[GGA-PBE] YAuH2 (#187): volumetric mass density = 8.98 g/cm³, atomization energy per atom = 3.25 eV atom⁻¹, N(E_F) = 0.25 per eV per atom
[r2SCAN+rVV10] KBaCd3Bi4 (Cmc21): volumetric mass density = 8.02 g/cm³, atomization energy per atom = 2.33 eV atom⁻¹, N(E_F) = 0.523 per eV per atom
[r2SCAN+U] K2MnPdCl6 (#14): volumetric mass density = 3.07 g/cm³
[r²SCAN] RbSr2Nb3O10 (#123): volumetric mass density = 4.93 g/cm³, formation energy with respect to competing phases = -5 meV per atom, atomization energy per atom = 6.31 eV atom⁻¹
[r²SCAN] LaZn2Al2 (I4/mmm): volumetric mass density = 5.44 g/cm³, atomization energy per atom = 3.32 eV atom⁻¹, N(E_F) = 0.30 per eV per atom
[r²SCAN] Mn4N3 (#221): volumetric mass density = 6.13 g/cm³, formation energy with respect to competing phases = 55 meV per atom, atomization energy per atom = 4.43 eV atom⁻¹, N(E_F) = 0.36 per eV per atom
[r2SCAN+D4] (C4H8S2)(Br2) (#2): volumetric mass density = 2.28 g/cm³, formation energy with respect to competing phases = 68 meV per atom
[r²SCAN] Ho6RuAu2 (#189): volumetric mass density = 11.00 g/cm³, formation energy with respect to competing phases = 41 meV per atom, N(E_F) = 1.05 per eV per atom
[GGA-PBE] U4Ru7Ge6 (#229): volumetric mass density = 12.09 g/cm³, formation energy with respect to competing phases = -113 meV per atom, atomization energy per atom = 6.07 eV atom⁻¹, N(E_F) = 1.37 per eV per atom
[r²SCAN] SrZrN2 (#166): volumetric mass density = 5.89 g/cm³, atomization energy per atom = 5.83 eV atom⁻¹
[r²SCAN] KVN2 (#64): volumetric mass density = 2.87 g/cm³, formation energy with respect to competing phases = 21 meV per atom, atomization energy per atom = 4.70 eV atom⁻¹
[GGA-PBEsol] Sb2O5 (#9): volumetric mass density = 4.59 g/cm³; vs expt.: Sb2O5 (C2/c): density = 6.7 g/cm³
[r²SCAN] Na2PdH4 (#139): volumetric mass density = 2.89 g/cm³, formation energy with respect to competing phases = -20 meV per atom
[r2SCAN+D3] MgVO2(OH)2 (#18): volumetric mass density = 3.66 g/cm³, formation energy with respect to competing phases = 16 meV per atom
[r2SCAN+rVV10] LiY2Ni2 (P4/mbm): volumetric mass density = 5.13 g/cm³, formation energy with respect to competing phases = 80 meV per atom, atomization energy per atom = 4.24 eV atom⁻¹, N(E_F) = 0.59 per eV per atom
[r2SCAN+U] wurtzite MnO (#186): volumetric mass density = 4.43 g/cm³; vs expt.: MnO (Fm-3m): density = 5.45 g/cm³ (298 K)
[r²SCAN] CaAg2Zn2 (#139): volumetric mass density = 6.40 g/cm³, N(E_F) = 0.405 per eV per atom
[r²SCAN] Ca9Mn7Tc16O48 (#146): volumetric mass density = 5.59 g/cm³, atomization energy per atom = 5.58 eV atom⁻¹
[r²SCAN] KVTcO5 (#15): volumetric mass density = 4.07 g/cm³, atomization energy per atom = 5.45 eV atom⁻¹
[GGA-PBE] La3O2S2 (#166): volumetric mass density = 5.64 g/cm³, formation energy with respect to competing phases = 33 meV per atom, atomization energy per atom = 6.43 eV atom⁻¹, N(E_F) = 0.28 per eV per atom
[r²SCAN] SrCaBi (#139): volumetric mass density = 5.15 g/cm³, formation energy with respect to competing phases = -45 meV per atom, atomization energy per atom = 3.05 eV atom⁻¹
[r²SCAN] Ni3Pb2S2 (#166): volumetric mass density = 8.73 g/cm³, formation energy with respect to competing phases = 4 meV per atom, atomization energy per atom = 4.02 eV atom⁻¹, N(E_F) = 0.46 per eV per atom; vs expt.: density = 8.867 g/cm³ (shandite, β, 298 K, X-ray density)
[r2SCAN+rVV10] Cs3Co4Se4Cl2 (#139): volumetric mass density = 5.22 g/cm³, formation energy with respect to competing phases = 74 meV per atom, atomization energy per atom = 3.75 eV atom⁻¹, N(E_F) = 0.27 per eV per atom
[r2SCAN+U] Ni2F5 (#2): volumetric mass density = 4.67 g/cm³, formation energy with respect to competing phases = 47 meV per atom
[r²SCAN] NaAg(NO2)2 (#25): volumetric mass density = 3.47 g/cm³, atomization energy per atom = 3.64 eV atom⁻¹; vs expt.: NaAg(NO2)2 (II, Fdd2): density = 3.26 g/cm³ (298 K)
[GGA-PBE] ZrIrB (#62): volumetric mass density = 11.79 g/cm³, formation energy with respect to competing phases = 165 meV per atom, atomization energy per atom = 7.35 eV atom⁻¹, N(E_F) = 0.44 per eV per atom
[r²SCAN] AgF (#194): volumetric mass density = 7.43 g/cm³, formation energy with respect to competing phases = -21 meV per atom; vs expt.: AgF (Fm-3m): density = 7.076 g/cm³ (293 K)
[r2SCAN+U] Cs3CeF6 (#225): volumetric mass density = 4.11 g/cm³
[r²SCAN] TlNbO4 (#15): volumetric mass density = 8.04 g/cm³, formation energy with respect to competing phases = 50 meV per atom, atomization energy per atom = 5.30 eV atom⁻¹
[r²SCAN] Fe3RhN (P4/mmm): volumetric mass density = 7.99 g/cm³, atomization energy per atom = 4.89 eV atom⁻¹, N(E_F) = 0.447 per eV per atom
[rev-vdW-DF2] vacancy-ordered double perovskite Cs2ZrBr6 (#225): volumetric mass density = 4.40 g/cm³, formation energy with respect to competing phases = -92 meV per atom
[GGA-PBE] LiMn(TeO3)2 (#14): volumetric mass density = 5.36 g/cm³, formation energy with respect to competing phases = 73 meV per atom, atomization energy per atom = 4.22 eV atom⁻¹